DFT results

formula & space group & functional & remark & mixing enthalpy with respect to P6/mmm ZrCo6Ge6 and P6/mmm ZrCo6Si6 [meV per atom] \\
\hline
ZrCo6Si5Ge & P6mm & RPBE & doubtful: it includes the strain energy of another functional's geometry & -10.54 \\
Co6ZrSi2Ge4 & P-6m2 & DFT (LDA) & - & -1.741 \\